First-principles data

When LaKSiSe4 [#4] is calculated with r2SCAN+rVV10, the density ρ is 4.31 g/cm^3, the energy relative to competing phases is -43 meV atom⁻¹ and the energy of cohesion is 4.47 eV per atom.
When PbMnF6 (lead manganese fluoride) [#148] is calculated with r2SCAN+U, the density ρ is 5.36 g/cm^3.
We ran r²SCAN on Rb2PtAu2 intermetallic [#63] and found that its density ρ is 8.86 g/cm^3, its energy of cohesion is 3.02 eV per atom and its DOS at EF is 0.23 per eV per atom.
We ran r²SCAN on NaLiPbO3 (sodium lithium lead oxide) [#15] and found that its density ρ is 6.64 g/cm^3, its energy relative to competing phases is 24 meV atom⁻¹ and its energy of cohesion is 3.85 eV per atom.
We ran PBE on ErTl3 intermetallic [#221] and found that its density ρ is 12.00 g/cm^3, its energy relative to competing phases is -10 meV atom⁻¹ and its DOS at EF is 0.52 per eV per atom.
When Rb4CrSe3 (rubidium chromium selenide) [#9] is calculated with r²SCAN, the density ρ is 3.45 g/cm^3, the energy relative to competing phases is 66 meV atom⁻¹ and the energy of cohesion is 2.84 eV per atom.
When CaBe2TeO6 [R-3] is calculated with r²SCAN, the density ρ is 4.25 g/cm^3, the energy relative to competing phases is 46 meV atom⁻¹ and the energy of cohesion is 5.23 eV per atom.
When AsBr3Cl2 [#194] is calculated with r2SCAN+D4, the density ρ is 3.39 g/cm^3 and the energy relative to competing phases is 139 meV atom⁻¹.